Computed values

Task: estimate the TPSS result for Nb2Ti2BiSb (I4mm) (on the lattice of Hf2Ti2BiSb).
Answer: DOS within ~0.2 eV of EF 0.895 states/eV per atom

Q: What does HSE06 give for ZrNi2Si2 (I4/mmm) (+2% biaxial strain in the (001) plane, other dimensions held)?
A: The DOS within ~0.2 eV of EF is 0.354 states/eV per atom, the strain energy is 12.19 meV atom⁻¹ and the half-trace of the in-plane stress tensor (compression negative) is 6.934 GPa.

Q: What does HSE06 give for Ta2MoOs (Fm-3m)?
A: The DOS within ~0.2 eV of EF is 0.165 states/eV per atom and the mean carrier speed at the Fermi energy is 4.569 10⁵ m/s.

Q: What does SCAN+rVV10 give for Nb5Cr (P4/mmm)?
A: The DOS within ~0.2 eV of EF is 1.231 states/eV per atom.

Task: estimate the PBEsol result for CaCu4In2Sn (R-3m) (on the lattice of CaPd4In2Sn).
Answer: DOS within ~0.2 eV of EF 0.426 states/eV per atom

Q: What does PBEsol give for Sc3VRu4 (R-3m) ((0001)-plane biaxial strain: +1.5%, cell clamped out of plane)?
A: The DOS within ~0.2 eV of EF is 0.603 states/eV per atom, the strain energy is 7.998 meV atom⁻¹ and the half-trace of the in-plane stress tensor (compression negative) is 5.690 GPa.

Task: estimate the r2SCAN-L result for TiH4 (C2/c) (at 2 GPa).
Answer: DOS within ~0.2 eV of EF 0.077 states/eV per atom

Q: What does LDA give for Ba3Ga2Ge2 (Immm)?
A: The DOS within ~0.2 eV of EF is 0.496 states/eV per atom.

Q: What does vdW-DF-cx give for PbAs (P-3m1)?
A: The DOS within ~0.2 eV of EF is 0.307 states/eV per atom and the mean carrier speed at the Fermi energy is 6.614 10⁵ m/s.

Task: estimate the r2SCAN result for V6GeGa (Pm-3) (at 6 GPa).
Answer: DOS within ~0.2 eV of EF 1.192 states/eV per atom, spin polarization near the Fermi level -25.89 % and maximum site-projected spin moment 0.319 μ_B

Q: What does PBEsol give for MgZr2N (C2/m)?
A: The DOS within ~0.2 eV of EF is 0.713 states/eV per atom and the mean carrier speed at the Fermi energy is 2.959 10⁵ m/s.

Q: What does optB88-vdW give for PbSiP2 (P3m1) (biaxially strained by -4.5% in the (0001) plane)?
A: The DOS within ~0.2 eV of EF is 0.175 states/eV per atom, the mean carrier speed at the Fermi energy is 3.235 10⁵ m/s, the strain energy is 45.55 meV atom⁻¹ and the half-trace of the in-plane stress tensor (compression negative) is -6.151 GPa.

Q: What does r2SCAN give for SrPt2PbGe (P4/nmm)?
A: The DOS within ~0.2 eV of EF is 0.470 states/eV per atom.

Task: estimate the HISS result for NiCuSn (Imma) (at 4.5 GPa).
Answer: DOS within ~0.2 eV of EF 0.282 states/eV per atom

Q: What does MS-B86bl give for Pd2Pb (P63/mmc) (+2% biaxial strain in the (0001) plane, other dimensions held) (remark: doubtful: the average over energy may be far from the value at the Fermi level itself, and can even change the other way)?
A: The DOS within ~0.2 eV of EF is 0.518 states/eV per atom.

Task: estimate the HSE06 result for Ni4Al (I4/m).
Answer: DOS within ~0.2 eV of EF 0.490 states/eV per atom

Q: What does HSE06 give for Ta6AgAu (Pm-3)?
A: The DOS within ~0.2 eV of EF is 0.926 states/eV per atom.

Q: What does HSE06 give for CuIn2Bi (R3m) (biaxially strained by +2.4% in the (0001) plane)?
A: The DOS within ~0.2 eV of EF is 0.317 states/eV per atom and the mean carrier speed at the Fermi energy is 11.62 10⁵ m/s.

Q: What does r2SCAN give for VSiP (P4/nmm) (in the unit cell of TaSiP)?
A: The DOS within ~0.2 eV of EF is 0.249 states/eV per atom, the shear modulus (VRH average) is 83.54 GPa, the polycrystalline Young's modulus (Hill) is 192.4 GPa, the elastic modulus C11 is 244.3 GPa, the elastic modulus C12 is 32.38 GPa and the elastic modulus C13 is 12.75 GPa.

Q: What does rev-vdW-DF2 give for Ta2MoTe3S3 (Cm)?
A: The DOS within ~0.2 eV of EF is 0.321 states/eV per atom.

Q: What does LDA (VWN) give for rock-salt TbTe?
A: The DOS within ~0.2 eV of EF is 7.674 states/eV per atom, the mean carrier speed at the Fermi energy is 0.449 10⁵ m/s, the spin polarization near the Fermi level is -94.77 % and the maximum site-projected spin moment is 5.598 μ_B.

Q: What does LDA give for Ca2Li4Zn3Ga (P-4m2) (remark: doubtful)?
A: The DOS within ~0.2 eV of EF is 0.526 states/eV per atom.

Q: What does mBEEF give for Tl2Cu2SnSe4 (C2/m)?
A: The DOS within ~0.2 eV of EF is 0.238 states/eV per atom.

Task: estimate the PBEsol+SOC result for TiZnGa (P63/mmc).
Answer: DOS within ~0.2 eV of EF 0.482 states/eV per atom